At the r2SCAN+rVV10 level, a Ga atom (in C2H6Ga; bonded to 2 C, and to 3 Ru of the surface) of the adsorbed product of the step GaMe3 → GaMe2* + Me* on bare (0001)-oriented ruthenium surface (coverage 0.99 per nm²) (remark: the product may have lower forms) shows a shortest Ga–C bond length of 1.98 angstrom, a d_max(Ga–C) of 1.99 angstrom, a smallest r(Ga–Ru) to a substrate atom of 2.57 angstrom, a Ga-Ru bond length to surface (max) of 2.95 angstrom and a height z (z = 0 at the top heavy atom of the adsorbate-free surface) of 2.2 angstrom.